First-principles data

crystal  symmetry  system  theory  V/N [Å³ per atom]
Al₃AsNP  No. 44  5 GPa  BLYP  17.5